{"formula": "Ru4ZnSi3", "sg": "P4/mmm", "xc": "DFT (r2SCAN)", "net spin moment [Bohr magnetons per atom]": 0.00}
{"formula": "Ag2BeSnS4", "sg": "I-4", "xc": "DFT (r2SCAN)", "net spin moment [Bohr magnetons per atom]": 0.00}
{"formula": "MoTe2", "sg": "P-3m1", "xc": "vdW-DF3-opt2", "net spin moment [Bohr magnetons per atom]": 0.00}
{"formula": "CsRb5BaSi8O20", "sg": "P1", "xc": "DFT (r2SCAN)", "net spin moment [Bohr magnetons per atom]": 0.00}
{"formula": "KMgH3", "sg": "Pm-3m", "xc": "r2SCAN+rVV10", "net spin moment [Bohr magnetons per atom]": 0.00}
{"formula": "VWReSe3S3", "sg": "P63", "xc": "r2SCAN+rVV10", "net spin moment [Bohr magnetons per atom]": 0.00}
{"formula": "K4Pd2PoSe2S", "sg": "Cm", "xc": "vdW-DF-cx", "net spin moment [Bohr magnetons per atom]": 0.00}
{"formula": "HfZrAu4", "sg": "P4/mmm", "xc": "DFT (r2SCAN)", "remark": "the magnetic order is undecided", "net spin moment [Bohr magnetons per atom]": 0.03}